DFT results

Within r2SCAN meta-GGA, Ca3La4O9 (space group R3) is found to have an average partial charge on calcium by Bader partitioning of 1.56 e, an average partial charge on lanthanum by Bader partitioning of 2.05 e and an average partial charge on oxygen by Bader partitioning of -1.43 e. Within r2SCAN meta-GGA, As₂CoHf₂ (space group P6₃/mmc) is found to have an average partial charge on hafnium by Bader partitioning of 1.66 e, an average partial charge on cobalt by Bader partitioning of -0.50 e and an average partial charge on arsenic by Bader partitioning of -1.42 e. Within r2SCAN meta-GGA, FeSc₅Zn₄ (space group P4/mmm) is found to have an average partial charge on scandium by Bader partitioning of 1.43 e, an average partial charge on iron by Bader partitioning of -1.52 e and an average partial charge on zinc by Bader partitioning of -1.40 e. Fr2AmO4 (space group I4/mmm) was studied in r2SCAN meta-GGA, where its average partial charge on francium by Bader partitioning equals 0.87 e, its average partial charge on americium by Bader partitioning equals 2.52 e and its average partial charge on oxygen by Bader partitioning equals -1.06 e. Within r2SCAN meta-GGA, Ag₆Au₃Pd₂ (space group P1̄) is found to have an average partial charge on palladium by Bader partitioning of -0.10 e, an average partial charge on silver by Bader partitioning of 0.15 e and an average partial charge on gold by Bader partitioning of -0.24 e. NaVCl4 (space group C2/c) was studied in r2SCAN+U+rVV10, where its average partial charge on sodium by Bader partitioning equals 0.88 e, its average partial charge on vanadium by Bader partitioning equals 1.78 e and its average partial charge on chlorine by Bader partitioning equals -0.66 e. Within r2SCAN meta-GGA, NiP₂Sr (space group Cmcm) is found to have an average partial charge on strontium by Bader partitioning of 1.39 e, an average partial charge on nickel by Bader partitioning of 0.02 e and an average partial charge on phosphorus by Bader partitioning of -0.71 e. Within r2SCAN meta-GGA, Al₂B₂₈Zn (space group P1) is found to have an average partial charge on zinc by Bader partitioning of 1.05 e, an average partial charge on aluminum by Bader partitioning of 2.42 e and an average partial charge on boron by Bader partitioning of -0.21 e. Al₁₀O₁₉Si₂ (space group Cmc2₁) was studied in r2SCAN meta-GGA, where its average partial charge on aluminum by Bader partitioning equals 2.58 e, its average partial charge on silicon by Bader partitioning equals 3.32 e and its average partial charge on oxygen by Bader partitioning equals -1.71 e. ClCoO₃Sr₂ (space group P2₁/m) was studied in r2SCAN+U, where its average partial charge on strontium by Bader partitioning equals 1.60 e, its average partial charge on cobalt by Bader partitioning equals 1.60 e, its average partial charge on oxygen by Bader partitioning equals -1.33 e and its average partial charge on chlorine by Bader partitioning equals -0.82 e. CrCs₂CuSe₄ (space group Fddd) was studied in r2SCAN+rVV10, where its average partial charge on cesium by Bader partitioning equals 0.80 e, its average partial charge on copper by Bader partitioning equals 0.43 e, its average partial charge on chromium by Bader partitioning equals 1.16 e and its average partial charge on selenium by Bader partitioning equals -0.80 e. C₃Ti₂V₂ (space group C2/m) was studied in r2SCAN meta-GGA, where its average partial charge on titanium by Bader partitioning equals 1.62 e, its average partial charge on vanadium by Bader partitioning equals 1.24 e and its average partial charge on carbon by Bader partitioning equals -1.90 e.